DFT results

Zn2SnGeN4 (space group I-4), In substituting for Zn (site 1 of 2), 1 in 8 by OFR2 (remark: doubtful: it includes the strain energy of another functional's geometry) => substitution energy 1.21 eV
monoclinic ordered In0.75Ga0.25Se (space group Cm), atomically thin sheet, layer count 1 by HISS+SOC (remark: doubtful) => electron affinity χ 3.97 eV
tetragonal In4SbTe3 (space group I4/mmm) by DFT-LDA (remark: doubtful: it includes the strain energy of another functional's geometry) => E_form -0.24 eV per atom
triclinic HfO10Y4Zr (space group P-1), N_O (site 4 of 5), site fraction 1/20 by r2SCAN+D3(BJ)-ATM => computed largest eigenvalue gap in the neighborhood of the Fermi level 2.615 eV, computed E_gap (HOMO-LUMO) 1.614 eV
monoclinic Al2InSb3 (space group Pm) by DFT (PBEsol) => computed largest eigenvalue gap in the neighborhood of the Fermi level 0.759 eV, computed E_gap (HOMO-LUMO) 0.759 eV
β-BeO, Pt_Be, 12.5% Pt doping by DFT (PBEsol) => cell parameter along the c axis 2.726 Å, average distance from the dopant site to its 4 nearest neighbors 2.051 Å, relative change in volume per atom 13.78 %
monoclinic ordered Hf0.2Zr0.8Se2 (space group C2/m), neutral Vac_Se (site 3 of 5), 30-atom simulation cell, with respect to the elemental phases by PET-OMat-S (machine-learned potential) (remark: doubtful: it includes the strain energy of another functional's geometry) => formation enthalpy 2.67 eV
orthorhombic CrIr5 (space group Amm2), neutral Cr_Ir (site 1 of 5), chromium-rich, 36 atoms/cell by HSE06 hybrid DFT (remark: doubtful: it includes the strain energy of another functional's geometry) => formation enthalpy 0.64 eV